DFT results

1. orthorhombic ordered RuI2.5Cl0.5 [No. 38], Ru-99 Moessbauer spectrometry: r2SCAN+rVV10 δ(Ru) relative to metallic Ru -0.69 mm/s, quadrupole coupling eQV_zz at the Ru site 1.11 mm/s, main component V_zz of the EFG tensor at Ru 14.3 ×10²¹ V/m², EFG asymmetry (Ru) 0.11
2. tetragonal Rh9RuTi2 [No. 123], Ru-99 Moessbauer spectrometry: r²SCAN δ(Ru) relative to metallic Ru -0.09 mm/s, quadrupole coupling eQV_zz at the Ru site -0.02 mm/s, main component V_zz of the EFG tensor at Ru -0.29 ×10²¹ V/m², EFG asymmetry (Ru) 0.00
3. monoclinic Al11LaRu [No. 12], Ru-99 Moessbauer spectrometry: r²SCAN δ(Ru) relative to metallic Ru -0.40 mm/s, quadrupole coupling eQV_zz at the Ru site -0.07 mm/s, main component V_zz of the EFG tensor at Ru -0.89 ×10²¹ V/m², EFG asymmetry (Ru) 0.69
4. orthorhombic CoMn2Ru [No. 44], Ru-99 Moessbauer spectrometry: r²SCAN δ(Ru) relative to metallic Ru -0.05 mm/s, quadrupole coupling eQV_zz at the Ru site -0.18 mm/s, main component V_zz of the EFG tensor at Ru -2.30 ×10²¹ V/m², EFG asymmetry (Ru) 0.58
5. K2RuONI5 [Pnma], 99Ru Mössbauer spectrum: r2SCAN+rVV10 δ(Ru) relative to metallic Ru -0.43 mm/s, quadrupole coupling eQV_zz at the Ru site 0.30 mm/s, main component V_zz of the EFG tensor at Ru 3.83 ×10²¹ V/m², EFG asymmetry (Ru) 0.06
6. hexagonal AlGe2Ru3Sc3 [No. 189], Ru-99 Moessbauer spectrometry: r²SCAN δ(Ru) relative to metallic Ru -0.33 mm/s, quadrupole coupling eQV_zz at the Ru site 0.47 mm/s, main component V_zz of the EFG tensor at Ru 6.01 ×10²¹ V/m², EFG asymmetry (Ru) 0.06
7. tetragonal LaNRu2Si2 [No. 139], Ru-99 Moessbauer spectrometry: r²SCAN δ(Ru) relative to metallic Ru -0.20 mm/s, quadrupole coupling eQV_zz at the Ru site 0.97 mm/s, main component V_zz of the EFG tensor at Ru 12.6 ×10²¹ V/m², EFG asymmetry (Ru) 0.00
8. tetragonal Au2RuY3 [No. 123], Ru-99 Moessbauer spectrometry: r²SCAN δ(Ru) relative to metallic Ru -0.16 mm/s, quadrupole coupling eQV_zz at the Ru site 0.20 mm/s, main component V_zz of the EFG tensor at Ru 2.61 ×10²¹ V/m², EFG asymmetry (Ru) 0.00
9. trigonal AlInO6Ru [No. 163], Ru-99 Moessbauer spectrometry: r²SCAN δ(Ru) relative to metallic Ru 0.28 mm/s, quadrupole coupling eQV_zz at the Ru site 0.24 mm/s, main component V_zz of the EFG tensor at Ru 3.14 ×10²¹ V/m², EFG asymmetry (Ru) 0.00
10. orthorhombic AlCuRu [No. 65], Ru-99 Moessbauer spectrometry: r²SCAN δ(Ru) relative to metallic Ru -0.41 mm/s, quadrupole coupling eQV_zz at the Ru site -0.19 mm/s, main component V_zz of the EFG tensor at Ru -2.49 ×10²¹ V/m², EFG asymmetry (Ru) 0.49
11. monoclinic Ir2La4Ru [No. 12], Ru-99 Moessbauer spectrometry: r²SCAN δ(Ru) relative to metallic Ru -0.03 mm/s, quadrupole coupling eQV_zz at the Ru site -0.61 mm/s, main component V_zz of the EFG tensor at Ru -7.91 ×10²¹ V/m², EFG asymmetry (Ru) 0.69
12. HfTi2Ru [Immm], 99Ru Mössbauer spectrum: r²SCAN δ(Ru) relative to metallic Ru 0.11 mm/s, quadrupole coupling eQV_zz at the Ru site 0.18 mm/s, main component V_zz of the EFG tensor at Ru 2.29 ×10²¹ V/m², EFG asymmetry (Ru) 0.29